vdW-DF3-opt2 predicts that AuS2Br (space group C2221) has a formation energy of -0.1 eV/atom.

r²SCAN predicts that Zr4MoC5 (space group R3m, rhombohedral) (spin polarisation off) has a formation energy of -0.8 eV/atom.

r²SCAN gives ZrAuZn4 (space group P6/mmm, hexagonal) a volume of 16 Å³/atom.

r²SCAN gives Y2Re3Si5 (space group P4/mnc, tetragonal) a density of 8.80 g/cm³, an energy above competing phases of -24 meV/atom, a cohesive energy of 6.05 eV/atom and a states at Fermi level of 0.35 per eV per atom.